Mg2Hg3S4Se (Imm2) was studied in r²SCAN, where its mean electron effective mass equals 0.13 electron masses.
Sr2Ca2SiGe (Imma) (-3% biaxial strain in the (001) plane) was studied in MVS, where its mean electron effective mass equals 0.47 electron masses.
Within r²SCAN, tetragonal zinc tungsten oxide (I41/a) is found to have a mean electron effective mass of 0.93 electron masses.
tetragonal strontium hafnium oxide ([110] axis strained uniaxially by +1.5%) was studied in HSE, where its mean electron effective mass equals 0.58 electron masses.
Within MN15-L, Zn3Se2Te (I-4m2) is found to have a mean electron effective mass of 0.14 electron masses.
Within HSE, monoclinic Al4PAsBiSb (Pm) (remark: doubtful) is found to have a mean electron effective mass of 0.17 electron masses.
Within rev-vdW-DF2, tetragonal Bi2OSe2 (P4/nmm) (under 2 GPa) is found to have a mean electron effective mass of 0.17 electron masses.
monoclinic ordered Bi2S1.5Te1.5 (Cm) ((0001) plane strained biaxially by -1.5%) was studied in DFT-LDA, where its mean electron effective mass equals 0.20 electron masses.
monoclinic AgHgInTe3 (Cm) was studied in mBJ, where its mean electron effective mass equals 0.07 electron masses.
SiC (P3m1) was studied in GFN1-xTB (tight binding), where its mean electron effective mass equals 0.60 electron masses. When SiC (6H, P63mc) is measured, the electron mass is 0.61 m_e.
Within rev-vdW-DF2, rhombohedral Sc2SeTe2 (R3m) ((0001) plane strained biaxially by +2.4%) is found to have a mean electron effective mass of 0.58 electron masses.
MgCN2 (R-3m) (-1% uniaxial strain along [0001]) was studied in vdW-DF-cx, where its mean electron effective mass equals 0.95 electron masses.
Within LAK, chalcopyrite magnesium silicon nitride ((001) plane strained biaxially by -1.2%) is found to have a mean electron effective mass of 0.43 electron masses.
monoclinic SrGaTaS5 (C2/c) was studied in r²SCAN, where its mean electron effective mass equals 0.22 electron masses.
rhombohedral In2ScB2N5 (R3m) was studied in r²SCAN, where its mean electron effective mass equals 0.26 electron masses.
InSbF6 (C2/m) (+3% uniaxial strain along [100], other dimensions held) was studied in HSE, where its mean electron effective mass equals 0.48 electron masses.
tetragonal Ti2Au2AlIn (P-4m2) was studied in r2SCAN+rVV10 (remark: doubtful), where its mean electron effective mass equals 0.70 electron masses.
AlGa2N2P (Imm2) was studied in r²SCAN, where its mean electron effective mass equals 0.18 electron masses.
Within optB88-vdW, C28H10F8Te4 (P21/c) (remark: doubtful: the result may owe much to the strain of another method's geometry) is found to have a mean electron effective mass of 2.78 electron masses.
Within r2SCAN+D3(BJ), triclinic C8H14O6Se2 (P-1) (remark: doubtful) is found to have a mean electron effective mass of 1.63 electron masses.
Na4Y2ScInS8 (C2/m) was studied in HSE, where its mean electron effective mass equals 0.30 electron masses.
Within rev-vdW-DF2, monoclinic Li2N2C2SO (Pm) is found to have a mean electron effective mass of 1.72 electron masses.
orthorhombic LiAlZr2O6 (Pmm2) was studied in r²SCAN, where its mean electron effective mass equals 0.57 electron masses.
Within GGA-PBEsol, CaVAsO6 (P312) is found to have a mean electron effective mass of 0.94 electron masses.
rhombohedral potassium hexafluoroiodate(V) (R-3m) was studied in DFT-LDA (remark: doubtful), where its mean electron effective mass equals 2.27 electron masses.
trigonal SrTlO6Br (P312) was studied in optB88-vdW, where its mean electron effective mass equals 0.43 electron masses.
Within r²SCAN, Pb2CdBeSe4 (P3m1) is found to have a mean electron effective mass of 0.76 electron masses.
Within r2SCAN+D3(BJ), monoclinic ethanenitrile (P21/c) (under 6 GPa) is found to have a mean electron effective mass of 1.30 electron masses.
triclinic C10H10Br2N2 (P-1) was studied in DFT-LDA, where its mean electron effective mass equals 2.25 electron masses.
Mn3WO6 (R-3) (-1% uniaxial strain along [11-20]) was studied in GGA-PBEsol (remark: not the ground state; doubtful: the gap is so narrow that the bands may be inverted), where its mean electron effective mass equals 1.67 electron masses.
CaPO3 (R-3) was studied in HLE17, where its mean electron effective mass equals 0.46 electron masses.
C10H10Cl4N2Pt (C2/m) was studied in DFT-LDA, where its mean electron effective mass equals 2.73 electron masses.